Computed values

## bare Ru(0001) versus β-Si3N4(0001) with 6.0 Si-H and 6.0 NH per nm², initial uptake of tricarbonyl(2,3-dimethylbutadiene)ruthenium with no inhibitor, precursor at 10 Pa
transition-state theory on optB88-vdW//r2SCAN+rVV10 (no better than guessing on published processes) results
remark: r2SCAN+rVV10 missed its lab check on sticking probabilities; first steps on ideal surfaces, not a film's selectivity; this approach missed its lab check on selectivity; uptake on Ru(0001) may be too high
log10 uptake-rate ratio, Ru(0001) vs. H-terminated Si3N4, at 250 °C: 18.6
log10 uptake-rate ratio, Ru(0001) vs. H-terminated Si3N4, at 350 °C: 16.2